DFT results

AuGe2As3 (Cc) / r²SCAN+rVV10 / magnetization M 0.00 μB/atom
orthorhombic K2Se4Zn3 (Ibam) / r²SCAN+rVV10 / cell volume per atom 25.1 Å3/atom
tetragonal Al3CuSm (I4mm) / r2SCAN (remark: 4f moments left out) / magnetization M 0.00 μB/atom
monoclinic Cd31MoO16Te16 (C2) / r2SCAN / shear modulus 15 GPa / E 40 GPa